Calculated properties

Compound, System, Functional, Remark, "E_TS(covered) − E_TS(clean), both relative to the gas phase [eV]"
reaction MoH2Cp2* → MoHCp2* + H* on Mo(110) precovered with 1.7 (Cp) per nm², simulation cell of 1.75 nm² in the surface plane, rev-vdW-DF2, this method missed its lab check on clean surfaces' barriers, 0.53